With r2SCAN, we obtain for orthorhombic In$_2$La$_2$BaSe$_7$ [No. 55] a crystal cohesive energy of 4.42 eV/atom. With r2SCAN, we obtain for alpha-zirconium a crystal cohesive energy of 5.68 eV/atom. When it is measured, the cohesive energy is 6.32 eV per atom (standard sublimation enthalpy).